{"compound": "rhombohedral GeBi2Se4", "space_group": "R-3m, #166", "method": "DFT-HSE06", "calculated smallest valence-to-conduction band gap at the same k-point [eV]": 0.860}
{"compound": "NiAs-type PdTe", "method": "PBEsol+DMFT", "largest paramagnetic-state d-shell local moment at long times [Bohr magnetons]": 0.027, "largest instantaneous d-shell moment m_inst [Bohr magnetons]": 0.746}
{"compound": "Ta4WTe10", "space_group": "Cm", "method": "r2SCAN+rVV10", "a-axis length [Å]": 6.337, "cell length b [Å]": 3.659, "c lattice constant [Å]": 35.00}
{"compound": "tetragonal ordered Si0.5Ge0.5", "space_group": "P4_122, #91", "method": "DFT-HSE06", "calculated largest E_g near the Fermi energy [eV]": 0.975, "calculated E_LUMO − E_HOMO [eV]": 0.975, "measured": "Si0.5Ge0.5 (alloy, amorphous): optical gap = 1.45 eV (film, hydrogenated a-Si,Ge:H, about 50 at.% Ge, glow discharge, Tauc plot)"}
{"compound": "SnPt3S4Se4", "space_group": "Cm", "system": "sheet, 1 layer", "method": "HSE12+SOC", "calculated band-gap energy [eV]": 2.02}
{"compound": "B1 KBr(0 0 1) surface", "system": "16.4 Å thick film", "method": "DFT-r2SCAN", "surface formation energy [J/m²]": 0.13}
{"compound": "tetragonal NbZrGe2Sb2", "space_group": "P4mm, #99", "method": "OFR2", "average DOS within approximately ±0.4 eV of the Fermi level [states/eV per atom]": 0.311}
{"compound": "Mg3Y3IrCuZn", "space_group": "P3", "system": "neutral Mg vacancy, 27-atom cell, from the pure elements", "method": "DFT-PBEsol", "formation energy [eV]": 1.62}
{"compound": "rhombohedral NiCoLa2O6(11-20) surface", "space_group": "R-3, #148", "system": "10.9 Å thick film", "method": "HSE12s", "remark": "doubtful: the run may have ended in a false, metastable or unconverged electronic or spin state", "maximum spin magnetic moment on a single atom [Bohr magnetons]": 1.838}
{"compound": "orthorhombic AlScGe", "space_group": "Cmcm, #63", "method": "sX-LDA", "calculated band-gap energy [eV]": 0.00}
{"compound": "AlSiCN", "space_group": "P3m1", "system": "(11-20) surface, 6.2 Å film", "method": "DFT-PBEsol", "electron affinity χ [eV]": 3.17}
{"compound": "triclinic NbCuO3", "space_group": "P-1, #2", "method": "DFT-PBEsol", "remark": "without LO-TO splitting", "maximum zone-center phonon frequency (no LO-TO splitting) [1/cm]": 701}